Within GGA-PBEsol, SrAgGa2Sn (Imm2) is found to have a mean atomic volume of 22.8 Å³/atom. Hf₂ZrTiN₂ (Amm2) was studied in PET-MAD-S 1.6 (machine-learned potential), where its mean atomic volume equals 14.7 Å³/atom.